Calculated properties

HSE06 predicts that the zirconium-boron pair (Zr_Al–B_Al) in AlN (charge 0, spin 1/2, about C1 symmetry, nucleus: Al with 4 N at 1.89 to 1.91 Å, 5.31 Å from the atom with the most spin) (remark: the isotropic part lacks core polarization) has an isotropic ²⁷Al HFCC of 12.9 MHz and a b(²⁷Al) = (A_∥ − A_iso)/2 of 0.75 MHz.
PBEsol on HSE06 geometries gives a mercury-for-tin substitution (Hg_Sn) in rutile SnO₂ [#136] (charge -1, spin 1/2, about C2h symmetry, nucleus: Sn with 6 O at 1.97 to 2.08 Å, 3.22 Å from the atom with the most spin, mean of 2 alike) (remark: the isotropic part lacks core polarization) a ¹¹⁹Sn isotropic hyperfine parameter of 45.7 MHz and an anisotropic ¹¹⁹Sn hyperfine coupling constant b (A∥ = a + 2b) of -1.10 MHz.